Calculated properties

Q: What does binary-encounter-Bethe (BEB) theory on G0W0 levels//ωB97X-D3(BJ) give for gaseous MoOCl(NH2) (name: amidochlorooxomolybdenum) (remark: not checked against measurements; a ground state's spin is unsure)?
A: The peak total electron-impact ionisation cross-section is 12.9 Å² and the electron kinetic energy at the ionisation cross-section peak (E<sub>peak</sub>) is 76 eV.

Q: What does hybrid DFT (HSE06) give for interstitial Ir (Ir<sub>i</sub>) in β-Si<sub>3</sub>N<sub>4</sub> (P6<sub>3</sub>/m) (charge -2, spin 1/2, about C3h symmetry, nucleus: Si with 4 N at 1.72 to 1.74 Å, 6.05 Å from the atom with the most spin, mean of 6 alike) (remark: this charge is never the stable one)?
A: The local spin population from Voronoi analysis is 0.000 electrons.

Q: What does LAK ΔSCF on r²SCAN geometries give for an O atom (neighbours Ga at 1.83 Å (which has 4 O), Zn at 1.89 Å (4 O), Zn at 1.90 Å (4 O); 2.83 Å from the defect) at an O vacancy holding one H (charge +1; as H on metal; the missing O was bonded to 2 Ga and 1 Zn; nearest metals Ga at 1.7 Å, Zn at 3.0 Å, Ga at 3.0 Å, Ga at 3.2 Å and Ga at 3.5 Å) in amorphous oxide of Ga and Zn in the atomic ratio 2:1 (remark: not checked against measurements; a learned potential made the glass; includes a lasting rearrangement of the glass; without the cell's charged background, about 0.2 eV higher per unit of positive charge)?
A: The ΔBE(O 1s) relative to the O mean in the defect-free film is -0.28 eV.

Q: What does r²SCAN-D4//ωB97X-D3(BJ) give for the reactant complex of the gas-phase oxidative addition Ru(acac)2(CO) + CH3OH → RuH(CH3O)(acac)2(CO) (singlet; acac: acetylacetonate) (remark: not checked against measurements)?
A: The ΔH(298 K) relative to separated reactants is -84.3 kJ/mol.